Q: What does PET-OMat-S (machine-learned potential) give for Zr2VC3 in Immm, orthorhombic?
A: The polycrystalline shear modulus in the Voigt-Reuss-Hill approximation is 153.6 GPa, the isotropic Young's modulus in the Voigt–Reuss–Hill (VRH) scheme is 375.4 GPa, the maximum zone-centre phonon frequency ω_max of the modelled cell is 649.3 cm^-1, the formation energy referenced to the Fm-3m phases of ZrC and VC is 124.8 meV per atom, the ν_VRH is 0.222 and the longitudinal sound velocity v_l (polycrystalline) is 8.218 km/s.

Task: estimate the DFT (PBEsol) result for Mg3ZnF8 in Immm.
Answer: polycrystalline shear modulus in the Voigt-Reuss-Hill approximation 46.61 GPa, isotropic Young's modulus in the Voigt–Reuss–Hill (VRH) scheme 121.6 GPa, maximum zone-centre phonon frequency ω_max of the modelled cell 513.2 cm^-1, formation energy referenced to the P42/mnm phases of MgF2 and ZnF2 1.327 meV per atom, ν_VRH 0.305 and longitudinal sound velocity v_l (polycrystalline) 6.770 km/s

Task: estimate the PET-OMat-S+D3(BJ) (machine-learned potential) result for LiCuCl2 in P3m1, trigonal.
Answer: polycrystalline shear modulus in the Voigt-Reuss-Hill approximation 7.79 GPa, isotropic Young's modulus in the Voigt–Reuss–Hill (VRH) scheme 22.05 GPa, c11 58.34 GPa, c12 46.29 GPa, c13 29.73 GPa and c33 65.79 GPa

Task: estimate the PET-OMAD-S+D3(BJ) (machine-learned potential) result for Cd3ZnTeSe3 in Amm2, orthorhombic.
Answer: polycrystalline shear modulus in the Voigt-Reuss-Hill approximation 16.08 GPa, isotropic Young's modulus in the Voigt–Reuss–Hill (VRH) scheme 43.99 GPa, maximum zone-centre phonon frequency ω_max of the modelled cell 212.0 cm^-1, formation energy referenced to the Amm2 phases of Cd3ZnTe4 and Cd3ZnSe4 -1.991 meV per atom, ν_VRH 0.368 and longitudinal sound velocity v_l (polycrystalline) 3.622 km/s

Q: What does GFN1-xTB (tight binding) give for Ga6P2NAs3 in P31m?
A: The polycrystalline shear modulus in the Voigt-Reuss-Hill approximation is 35.11 GPa, the isotropic Young's modulus in the Voigt–Reuss–Hill (VRH) scheme is 89.31 GPa and the maximum zone-centre phonon frequency ω_max of the modelled cell is 361.0 cm^-1.

Q: What does PET-OMAD-S (machine-learned potential) give for ordered Al0.75In0.25As in P-43m, cubic?
A: The polycrystalline shear modulus in the Voigt-Reuss-Hill approximation is 31.93 GPa, the isotropic Young's modulus in the Voigt–Reuss–Hill (VRH) scheme is 81.98 GPa, the formation energy referenced to the F-43m phases of InAs and AlAs is 9.444 meV per atom, the ν_VRH is 0.284, the Vickers hardness (empirical model) is 4.821 GPa and the longitudinal sound velocity v_l (polycrystalline) is 4.980 km/s.

Q: What does MACE-MPA-0 (machine-learned potential) give for Zn2CdHg3Te6 in Cm?
A: The polycrystalline shear modulus in the Voigt-Reuss-Hill approximation is 14.91 GPa, the isotropic Young's modulus in the Voigt–Reuss–Hill (VRH) scheme is 39.40 GPa, the maximum zone-centre phonon frequency ω_max of the modelled cell is 150.3 cm^-1, the formation energy referenced to the Cm phases of ZnHgTe2 and CdHgTe2 is 5.933 meV per atom, the ν_VRH is 0.321 and the longitudinal sound velocity v_l (polycrystalline) is 2.954 km/s.

Q: What does DFT (PBEsol) give for ScCu2InO4 in C2/m, monoclinic?
A: The polycrystalline shear modulus in the Voigt-Reuss-Hill approximation is 38.76 GPa, the isotropic Young's modulus in the Voigt–Reuss–Hill (VRH) scheme is 106.4 GPa, the ν_VRH is 0.373, the longitudinal sound velocity v_l (polycrystalline) is 5.883 km/s and the v_t (polycrystal) is 2.650 km/s.

Task: estimate the MACE-MPA-0 (machine-learned potential) result for Fe5CoNi4 in P2/m, monoclinic.
Answer: polycrystalline shear modulus in the Voigt-Reuss-Hill approximation 73.81 GPa and isotropic Young's modulus in the Voigt–Reuss–Hill (VRH) scheme 193.2 GPa

Q: What does DFT (PBEsol) give for MoO3 in P6/mmm?
A: The polycrystalline shear modulus in the Voigt-Reuss-Hill approximation is 106.6 GPa, the isotropic Young's modulus in the Voigt–Reuss–Hill (VRH) scheme is 264.8 GPa, the c11 is 357.3 GPa, the c12 is 82.97 GPa, the c13 is 34.27 GPa and the c33 is 532.9 GPa.

Task: estimate the PET-MAD-S 1.6 (machine-learned potential) result for ZrSnSe4 in Imma, orthorhombic.
Answer: polycrystalline shear modulus in the Voigt-Reuss-Hill approximation 21.34 GPa, isotropic Young's modulus in the Voigt–Reuss–Hill (VRH) scheme 53.66 GPa, ν_VRH 0.257, longitudinal sound velocity v_l (polycrystalline) 3.482 km/s, v_t (polycrystal) 1.991 km/s and Debye temperature (elastic) 219.5 K

Task: estimate the PET-MAD-S 1.6 (machine-learned potential) result for Li4Zn4SbP3 in P-43m, cubic.
Answer: polycrystalline shear modulus in the Voigt-Reuss-Hill approximation 47.26 GPa, isotropic Young's modulus in the Voigt–Reuss–Hill (VRH) scheme 112.0 GPa, maximum zone-centre phonon frequency ω_max of the modelled cell 387.8 cm^-1, formation energy referenced to the F-43m phases of LiZnP and LiZnSb 36.33 meV per atom, ν_VRH 0.185 and longitudinal sound velocity v_l (polycrystalline) 5.435 km/s

Task: estimate the SevenNet-l3i5 (machine-learned potential) result for NbTi3O8 in Cmmm, orthorhombic.
Answer: polycrystalline shear modulus in the Voigt-Reuss-Hill approximation 89.88 GPa, isotropic Young's modulus in the Voigt–Reuss–Hill (VRH) scheme 235.5 GPa and ν_VRH 0.310

Task: estimate the MACE-MPA-0 (machine-learned potential) result for TiV2TaO8 in Pm, monoclinic.
Answer: polycrystalline shear modulus in the Voigt-Reuss-Hill approximation 44.87 GPa, isotropic Young's modulus in the Voigt–Reuss–Hill (VRH) scheme 123.5 GPa, maximum zone-centre phonon frequency ω_max of the modelled cell 739.1 cm^-1, ν_VRH 0.377, longitudinal sound velocity v_l (polycrystalline) 6.300 km/s and v_t (polycrystal) 2.803 km/s

Q: What does SevenNet-0 (machine-learned potential) give for ordered PdGe0.5Si0.5 in Pmn2_1, orthorhombic?
A: The polycrystalline shear modulus in the Voigt-Reuss-Hill approximation is 25.00 GPa, the isotropic Young's modulus in the Voigt–Reuss–Hill (VRH) scheme is 70.46 GPa, the ν_VRH is 0.410, the longitudinal sound velocity v_l (polycrystalline) is 4.436 km/s, the v_t (polycrystal) is 1.736 km/s and the Debye temperature (elastic) is 234.0 K.

Task: estimate the PET-OMat-S (machine-learned potential) result for ordered KBr0.25Cl0.75 in Im-3m, cubic.
Answer: polycrystalline shear modulus in the Voigt-Reuss-Hill approximation 8.05 GPa, isotropic Young's modulus in the Voigt–Reuss–Hill (VRH) scheme 20.97 GPa, maximum zone-centre phonon frequency ω_max of the modelled cell 127.1 cm^-1, formation energy referenced to the Pm-3m phases of KCl and KBr 6.654 meV per atom, ν_VRH 0.302 and longitudinal sound velocity v_l (polycrystalline) 3.432 km/s

Q: What does PET-MAD-S 1.6 (machine-learned potential) give for Ba2CaF6 in P-3m1, trigonal?
A: The polycrystalline shear modulus in the Voigt-Reuss-Hill approximation is 25.27 GPa, the isotropic Young's modulus in the Voigt–Reuss–Hill (VRH) scheme is 67.15 GPa, the c11 is 93.29 GPa, the c12 is 53.21 GPa, the c13 is 46.62 GPa and the c33 is 108.8 GPa.

Q: What does PET-OMAD-S+D3(BJ) (machine-learned potential) give for In3P2Sb in C222, orthorhombic?
A: The polycrystalline shear modulus in the Voigt-Reuss-Hill approximation is 25.89 GPa, the isotropic Young's modulus in the Voigt–Reuss–Hill (VRH) scheme is 67.91 GPa, the ν_VRH is 0.311 and the Vickers hardness (empirical model) is 3.909 GPa.

Q: What does PET-OMAD-S (machine-learned potential) give for ordered ZnTe0.75Se0.25 in Amm2, orthorhombic?
A: The polycrystalline shear modulus in the Voigt-Reuss-Hill approximation is 23.41 GPa, the isotropic Young's modulus in the Voigt–Reuss–Hill (VRH) scheme is 60.97 GPa, the maximum zone-centre phonon frequency ω_max of the modelled cell is 198.5 cm^-1, the ν_VRH is 0.302, the longitudinal sound velocity v_l (polycrystalline) is 3.823 km/s and the v_t (polycrystal) is 2.036 km/s.

Q: What does PET-OMat-S+D3(BJ) (machine-learned potential) give for Sb2SSeI2 in P2_1/m, monoclinic?
A: The polycrystalline shear modulus in the Voigt-Reuss-Hill approximation is 11.45 GPa and the isotropic Young's modulus in the Voigt–Reuss–Hill (VRH) scheme is 29.01 GPa.

Q: What does PET-MAD-S 1.6 (machine-learned potential) give for ZrTa2Au in Ama2?
A: The polycrystalline shear modulus in the Voigt-Reuss-Hill approximation is 53.46 GPa, the isotropic Young's modulus in the Voigt–Reuss–Hill (VRH) scheme is 142.9 GPa, the maximum zone-centre phonon frequency ω_max of the modelled cell is 248.9 cm^-1 and the formation energy referenced to the Pm-3n phases of Zr3Au and Ta3Au is 20.71 meV per atom.

Task: estimate the PET-MAD-S 1.6+D3(BJ) (machine-learned potential) result for BiSbSeSTe in P2/m.
Answer: polycrystalline shear modulus in the Voigt-Reuss-Hill approximation 18.16 GPa, isotropic Young's modulus in the Voigt–Reuss–Hill (VRH) scheme 46.31 GPa, maximum zone-centre phonon frequency ω_max of the modelled cell 239.9 cm^-1, formation energy referenced to the P2/m phases of BiSbSe2Te and BiSbS2Te -1.099 meV per atom and ν_VRH 0.276

Task: estimate the PET-MAD-S 1.6 (machine-learned potential) result for GeSi4C in P3m1, trigonal.
Answer: polycrystalline shear modulus in the Voigt-Reuss-Hill approximation 61.70 GPa, isotropic Young's modulus in the Voigt–Reuss–Hill (VRH) scheme 153.0 GPa, c11 171.4 GPa, c12 50.22 GPa, c13 53.57 GPa and c33 234.9 GPa

Q: What does SevenNet-0 (machine-learned potential) give for Li2AgAuO2 in Fmmm, orthorhombic?
A: The polycrystalline shear modulus in the Voigt-Reuss-Hill approximation is 18.99 GPa, the isotropic Young's modulus in the Voigt–Reuss–Hill (VRH) scheme is 51.03 GPa, the ν_VRH is 0.344, the longitudinal sound velocity v_l (polycrystalline) is 3.370 km/s, the v_t (polycrystal) is 1.645 km/s and the Debye temperature (elastic) is 229.2 K.

Q: What does DFT (PBEsol) give for Ca6As3BrCl2 in P31m, trigonal?
A: The polycrystalline shear modulus in the Voigt-Reuss-Hill approximation is 8.99 GPa, the isotropic Young's modulus in the Voigt–Reuss–Hill (VRH) scheme is 24.87 GPa, the maximum zone-centre phonon frequency ω_max of the modelled cell is 246.0 cm^-1, the formation energy referenced to the P3m1 phases of Ca2AsCl and Ca2AsBr is 2.035 meV per atom and the ν_VRH is 0.384.

Task: estimate the SevenNet-l3i5 (machine-learned potential) result for Fe3Co2Ni in P-3m1, trigonal.
Answer: polycrystalline shear modulus in the Voigt-Reuss-Hill approximation 49.86 GPa, isotropic Young's modulus in the Voigt–Reuss–Hill (VRH) scheme 125.2 GPa, c11 224.6 GPa, c12 44.52 GPa, c13 -9.61 GPa and c33 266.6 GPa

Task: estimate the PET-MAD-S 1.6 (machine-learned potential) result for Al3InGa4As8 in P3m1, trigonal.
Answer: polycrystalline shear modulus in the Voigt-Reuss-Hill approximation 37.81 GPa, isotropic Young's modulus in the Voigt–Reuss–Hill (VRH) scheme 94.89 GPa, c11 119.9 GPa, c12 43.17 GPa, c13 28.32 GPa and c33 141.6 GPa

Task: estimate the PET-MAD-S 1.6 (machine-learned potential) result for MgZnH3F in Cm, monoclinic.
Answer: polycrystalline shear modulus in the Voigt-Reuss-Hill approximation 30.07 GPa, isotropic Young's modulus in the Voigt–Reuss–Hill (VRH) scheme 78.14 GPa, maximum zone-centre phonon frequency ω_max of the modelled cell 1542 cm^-1, ν_VRH 0.299, longitudinal sound velocity v_l (polycrystalline) 5.793 km/s and v_t (polycrystal) 3.101 km/s

Q: What does MACE-MPA-0 (machine-learned potential) give for AlIn3Sb3N in R3m, rhombohedral?
A: The polycrystalline shear modulus in the Voigt-Reuss-Hill approximation is 16.08 GPa, the isotropic Young's modulus in the Voigt–Reuss–Hill (VRH) scheme is 43.69 GPa, the maximum zone-centre phonon frequency ω_max of the modelled cell is 550.5 cm^-1 and the formation energy referenced to the P-43m phases of In4Sb3N and Al4Sb3N is -15.26 meV per atom.

Task: estimate the PET-MAD-S 1.6+D3(BJ) (machine-learned potential) result for ordered LiCl0.6Br0.4 in R-3m, rhombohedral.
Answer: polycrystalline shear modulus in the Voigt-Reuss-Hill approximation 22.85 GPa, isotropic Young's modulus in the Voigt–Reuss–Hill (VRH) scheme 56.04 GPa, c11 65.58 GPa, c12 19.37 GPa, c13 18.17 GPa and c33 64.62 GPa

Q: What does PET-MAD-S 1.6 (machine-learned potential) give for WMoC in P2_1/c, monoclinic?
A: The polycrystalline shear modulus in the Voigt-Reuss-Hill approximation is 115.0 GPa and the isotropic Young's modulus in the Voigt–Reuss–Hill (VRH) scheme is 305.4 GPa.

Task: estimate the MACE-MPA-0 (machine-learned potential) result for PdAuIn8 in C222.
Answer: polycrystalline shear modulus in the Voigt-Reuss-Hill approximation 6.78 GPa, isotropic Young's modulus in the Voigt–Reuss–Hill (VRH) scheme 19.32 GPa, maximum zone-centre phonon frequency ω_max of the modelled cell 141.4 cm^-1, formation energy referenced to the Ccce phases of AuIn4 and PdIn4 -1.317 meV per atom, ν_VRH 0.424 and longitudinal sound velocity v_l (polycrystalline) 2.523 km/s